Compound	Theory	Remark	Result
hexagonal AlTi4N3 (0001) covered by hexagonal scandium diboride (10-11)	r2SCAN+rVV10	-	W_sep 3.84 J m⁻²; shortest nearest-neighbour distance across the interface 2.17 angstrom; interfacial contact potential -1.08 eV
palladium (100)–1L zirconium trisulfide interface	r2SCAN+rVV10 with HSE06 band edges	the sheet didn't stay whole; this method failed a lab check: a barrier's change between two contacts, against spectra	n-type Schottky barrier height 0.521 eV; p-type Schottky barrier height 1.50 eV
cubic Na3OCl (100) covered by cubic copper (111), lattice match 3	r2SCAN+rVV10	-	shortest nearest-neighbour distance across the interface 2.05 angstrom; interfacial dipole 2.60 eV
cubic MgSe2 (110) covered by cubic gallium nitride (110), lattice match 2	r2SCAN+rVV10	-	W_sep 1.06 J m⁻²; shortest nearest-neighbour distance across the interface 2.01 angstrom; interfacial dipole -0.0699 eV
orthorhombic neodymium orthoborate (100) covered by tetragonal niobium arsenide (103), lattice match 2	r2SCAN+rVV10	this method failed a lab check: work of separation	W_sep 1.21 J m⁻²
P63/mmc Zr(10-11) on P63/mmc Hf(10-11), fit 2	r2SCAN+rVV10	-	W_sep 4.14 J m⁻²; shortest nearest-neighbour distance across the interface 3.15 angstrom; interfacial contact potential -0.0393 eV
rhombohedral antimony telluride (0001)/cubic magnesium oxide (100) interface	r2SCAN+rVV10 with HSE06 band edges	-	hole barrier from the film into the substrate 1.59 eV; electron barrier from the substrate into the film -4.89 eV
cubic lanthanum tristannide (111)/hexagonal zinc oxide (0001)A interface	r2SCAN+rVV10 with HSE06 band edges	this method failed a lab check: a barrier's change between two metals on one substrate	n-type Schottky barrier height -0.0700 eV; p-type Schottky barrier height 2.59 eV
cubic silver molybdate (110) covered by cubic TiW (110) [bcc (110)]	r2SCAN+rVV10	-	shortest nearest-neighbour distance across the interface 1.92 angstrom; interfacial dipole -0.380 eV
molybdenum disilicide/InGaP2 (001) interface	r2SCAN with HSE06 band edges	this method failed a lab check: a barrier's change between two contacts on one III–V crystal; this method failed a lab check: a barrier's change between two nitrides or other such compounds on Si or Ge	n-type Schottky barrier height 0.892 eV; p-type Schottky barrier height 0.841 eV
tetragonal Zr3GeO8 (101) covered by hexagonal tungsten carbide (11-20)	r2SCAN+rVV10	this method failed a lab check: work of separation	W_sep 2.27 J m⁻²
cubic gold (100) covered by hexagonal cobalt (0001), lattice match 2	r2SCAN+rVV10	-	W_sep 3.14 J m⁻²; shortest nearest-neighbour distance across the interface 2.55 angstrom; interfacial contact potential -0.0237 eV
rhombohedral zinc metagermanate (0001) covered by rhombohedral bismuth telluride (0001)	r2SCAN+rVV10	-	W_sep 0.432 J m⁻²; shortest nearest-neighbour distance across the interface 2.95 angstrom; interfacial dipole -0.534 eV
monoclinic gadolinium tantalate (010)/titanium dioxide (100) (P4_2/mnm) interface	r2SCAN+rVV10 with HSE06 band edges	4f levels left out	hole barrier from the film into the substrate -0.595 eV; electron barrier from the substrate into the film 1.63 eV
Ni3Ge/germanium (110) interface	r2SCAN with HSE06 band edges	-	n-type Schottky barrier height 0.613 eV; p-type Schottky barrier height 0.0392 eV
Fm-3m TiN(100) on P213 RuGe(100)	r2SCAN+rVV10	this method failed a lab check: work of separation	W_sep 2.04 J m⁻²
cubic tantalum nitride (100) covered by hexagonal ZrNi3 (10-10)	r2SCAN+rVV10	-	W_sep 3.23 J m⁻²; shortest nearest-neighbour distance across the interface 1.97 angstrom; interfacial contact potential 1.73 eV
titanium nitride/aluminum antimonide (110) interface	DFT-r2SCAN	-	interface energy E_int 1.74 J m⁻²
Pnma Sr2Si(001) on Cmcm Ta3N5(001)	r2SCAN+rVV10	-	W_sep 1.90 J m⁻²; shortest nearest-neighbour distance across the interface 1.91 angstrom; interfacial dipole -0.685 eV
2D heterostructure boron nitride/copper tungsten sulfide	r2SCAN+rVV10 with HSE06 band edges	this method failed a lab check: barrier for holes	hole barrier from the bottom layer into the top layer 0.318 eV
2D heterostructure lead iodide/germanium monohydride	HSE06 with r2SCAN's spin-orbit shift	-	calculated energy gap of the bottom layer 1.95 eV; calculated energy gap of the top layer 2.54 eV
monoclinic strontium metaniobate (010) covered by cubic cadmium telluride (110)	r2SCAN+rVV10	-	W_sep 0.392 J m⁻²; shortest nearest-neighbour distance across the interface 2.37 angstrom; interfacial dipole 0.551 eV
tetragonal InGaAs2 (112) [zincblende (110)]/cubic indium antimonide (110) interface	r2SCAN+rVV10 with HSE06 band edges	-	hole barrier from the film into the substrate -0.101 eV; electron barrier from the substrate into the film 0.369 eV
2D heterostructure scandium oxybromide/zirconium nitride iodide	r2SCAN+rVV10	-	interfacial binding energy (Eb) 11.5 meV Å⁻²; vertical distance between the layers 3.66 angstrom; interfacial dipole 0.00182 eV